[ωB97M-V//r2SCAN+rVV10] Ti(NMe2)4 adsorbed on bare Si0.5Ge0.5(100), with buckled dimers (p(2×2)), associative (non-dissociative) adsorption at 0.82 nm⁻² (remark: the same calculation in r2SCAN+rVV10 missed its lab check; partly dissociated, with a bond stretched by over 18%; one random arrangement of the alloy): binding energy to the surface (negative if bound) = -3.53 eV
[HSE06-D3//r2SCAN+rVV10] hydroxylated β-Ga2O3(010) (5.8 terminal + 5.8 bridging OH per nm²) with adsorbed Mo(CO)6, associative (non-dissociative) adsorption at 0.73 nm⁻² (remark: not checked against measurements): binding energy to the surface (negative if bound) = -0.73 eV
[rev-vdW-DF2] H2 on Al/Co-terminated CoAl(110) with 6.6 preadsorbed H atoms/nm², cell cross-section 0.91 nm^2 (remark: this method missed its lab check on clean surfaces; a stray imaginary mode, so a lower structure may lie near; an adsorbed state may be short-lived; only a state on top of the layer, and a chemisorbed one may have been missed): ΔE_ads (negative for stable adsorption) = -0.05 eV
[r2SCAN+rVV10//rev-vdW-DF2] ScCp3 adsorbed on Sc/Si-terminated ScSi(010) (axes c < a < b) (remark: the same calculation in rev-vdW-DF2 missed its lab check; an adsorbate's ring lies on the surface, and has nearly left its metal): ΔE_ads (negative for stable adsorption) = -1.95 eV
[RPBE-D3//r2SCAN+rVV10] atomic N adsorbed on β-Si3N4(0001) with 6.0 Si-H and 6.0 NH per nm², coverage 0.67 per nm² (remark: not checked against measurements; at best metastable, as a reacted form is lower in r2SCAN+rVV10; a bond of the surface opens): binding energy to the surface (negative if bound) = -1.98 eV, Ead referenced to 0.5 N2 = 3.08 eV
[ωB97M-V//r2SCAN+rVV10] ZrCl4 adsorbed on AlN(10-10), with one OH on each top Al and one H on each top N, coverage 1.08 per nm², intact (remark: not checked against measurements; the surface is metastable, as it has a lower form): binding energy to the surface (negative if bound) = -2.55 eV
[rev-vdW-DF2//r2SCAN+rVV10] SiHMe3 adsorbed on bare hexagonal La2O3(0001), coverage 0.83 per nm², intact (remark: not checked against measurements; at best metastable, as a reacted form is lower in r2SCAN+rVV10): binding energy to the surface (negative if bound) = -0.39 eV
[RPBE//rev-vdW-DF2] Mo(N(CH3)2)4 adsorbed on Mo(110) precovered with 9.1 CO per nm², 1.75 nm² cell (remark: the same calculation in rev-vdW-DF2 missed its lab check on clean surfaces): ΔE_ads (negative for stable adsorption) = -0.08 eV
[vdW-DF2] SiH3(NMe2) adsorbed on Cu(100), with half a layer of Cl in fourfold hollows (c(2×2)), associative (non-dissociative) adsorption at 0.99 nm⁻² (remark: not checked against measurements; may include a relaxation of the slab itself): binding energy to the surface (negative if bound) = -0.43 eV
[r2SCAN+rVV10//rev-vdW-DF2] NiCp(NO) adsorbed on Ni-terminated δ-Ni2Si(100) (axes b < a < c) precovered with 3.8 Cl per nm², cell cross-section 1.05 nm^2 (remark: the same calculation in rev-vdW-DF2 missed its lab check on clean surfaces; the layer rearranges into a higher form than its reference, and a lower one may exist; an adsorbate's ring lies on the surface, and has nearly left its metal): ΔE_ads (negative for stable adsorption) = -3.00 eV, coverage-induced change in adsorption energy from the clean surface (positive if weaker) = 0.27 eV
[RPBE-D3//r2SCAN+rVV10] OH adsorbed on monolayer MoSe2 (freestanding), associative (non-dissociative) adsorption at 0.66 nm⁻² (remark: not checked against measurements; at best metastable, as a reacted form is lower in r2SCAN+rVV10): binding energy to the surface (negative if bound) = -0.66 eV
[optB88-vdW//rev-vdW-DF2] CH3CH2OH on acac-precovered Ru(0001) (2.5 acac/nm²), 1.59 nm² cell, acac: acetylacetonate (remark: the same calculation in rev-vdW-DF2 missed its lab check on clean surfaces): ΔE_ads (negative for stable adsorption) = -1.04 eV
[RPBE//rev-vdW-DF2] HCOOH on MeCp-covered Rh(211) (MeCp coverage 1.7 nm⁻²), cell cross-section 1.78 nm^2 (remark: the same calculation in rev-vdW-DF2 missed its lab check on clean surfaces; the layer has a lower arrangement that the search missed): ΔE_ads (negative for stable adsorption) = -0.28 eV
[rev-vdW-DF2//r2SCAN+rVV10] Ta(NMe2)5 adsorbed on Si(111), with one Cl on each top Si atom, associative (non-dissociative) adsorption at 0.87 nm⁻² (remark: not checked against measurements; the gap nearly closes, so it's sensitive to the cell and method): binding energy to the surface (negative if bound) = -0.58 eV
[HSE06-D3//r2SCAN+rVV10] HBr on MgO(111) after fluorination, bearing 13.1 bridging F per square nanometre, associative (non-dissociative) adsorption at 1.09 nm⁻² (remark: not checked against measurements): binding energy to the surface (negative if bound) = -0.22 eV
[HSE06-D3//r2SCAN+rVV10] HI(ads) on bare monoclinic-phase HfO2(-111), associative (non-dissociative) adsorption at 0.76 nm⁻² (remark: not checked against measurements; at best metastable, as a reacted form is lower in r2SCAN+rVV10): binding energy to the surface (negative if bound) = -0.65 eV